Calculated properties

* FeSi-type AuBe: PET-MAD-S 1.6 (machine-learned potential) E_f -0.13 eV/atom
* rutile hafnium(IV) oxide: DFT (PBE) (remark: doubtful: it includes the strain energy of another functional's geometry) E_f -3.42 eV/atom; vs measured: HfO2 (phase not stated): formation enthalpy = -1113.5 kJ/mol (298 K)
* ordered Hg0.5Zn0.5Se (P3m1, No. 156): DFT (PBE) E_f -0.44 eV/atom
* Au3Sb (Pmmn, No. 59): DFT (PBEsol) E_f 0.04 eV/atom
* AgAl3 (P4/mmm, No. 123): MACE-MPA-0 (machine-learned potential) E_f -0.02 eV/atom
* Al3SbAs2 (I-4m2, No. 119): r2SCAN+D3(BJ) (remark: doubtful: it includes the strain energy of another functional's geometry) E_f -0.45 eV/atom
* Sn2CGe (R3m, No. 160): SevenNet-l3i5 (machine-learned potential) E_f 0.40 eV/atom
* ordered InGa0.5Al0.5O3 (Cm, No. 8): SevenNet-0 (machine-learned potential) E_f -1.93 eV/atom